First-principles data

formula & symmetry & case & functional & result \\
\hline
full-Heusler Ru$_{2}$TiSi(110) & - & t$_{film}$ = 14.7 Å & r²SCAN & specific surface energy 2.70 J/m^2 \\
orthorhombic SnAu$_{4}$Ag$_{4}$ & Imm2, No. 44 & - & MS-B86bl & DOS within ~0.4 eV of E$_{F}$ 0.286 states/eV per atom; mixing energy relative to Au$_{8}$Sn and Ag$_{8}$Sn in the I4/mmm structure -48.71 meV per atom \\